DFT results

a Pca2_1 HfO$_2$ (001) slab in vacuum (6 cation layers) (polar axis ∥ c, H$_2$O coverage of 2 per 26 Å² cell on each face, face signs from as-cut P) was studied in r²SCAN on r²SCAN+rVV10 geometries (remark: not checked against measurements; the film left that phase as it relaxed, and what it became depends on the search), where its slab energy in excess of the bulk crystal and free H$_2$O at 0 K, divided by the total area of both surfaces equals -0.200 J/m² and its E$_{form}$ from bulk monoclinic P21/c and free molecular H$_2$O at 0 K equals 7.2 meV per cation.